- K3NiH4Br (P4/nmm), temperature: 300: DFT (r2SCAN) max. principal κ_L (300 K, BTE, r2SCAN) 1.46 W/mK, isotopically pure average lattice thermal conductivity at 300 K (r2SCAN, BTE) 1.30 W/mK, four-phonon (4ph) share of scattering among the phonons responsible for heat transport at 300 K from the Peierls–Boltzmann equation in r2SCAN 15.0 %, thermal-conductivity-weighted median phonon mean free path at 300 K from r2SCAN BTE calculations 10.9 nm, phononic thermal conductivity κ_ph parallel to the crystallographic a axis at 300 K from the BTE at the r2SCAN level 1.46 W/mK, component of the lattice thermal conductivity tensor along b at 300 K (DFT-r2SCAN, BTE) 1.46 W/mK
- Ba2AgInP2H2 (Pmna): DFT (r2SCAN) shear modulus 26 GPa, elastic modulus 66 GPa